Computed values

| compound | symmetry | case | functional | remark | total aluminum spin population [electrons] | total iridium spin population [electrons] | total oxygen spin population [electrons] |
|---|---|---|---|---|---|---|---|
| alpha-Al2O3 | R-3c | interstitial Ir, charge -2, spin 1/2, about C1 symmetry | PBEsol on HSE06 geometries | a lower, rearranged state exists | 0.06 | 0.59 | 0.35 |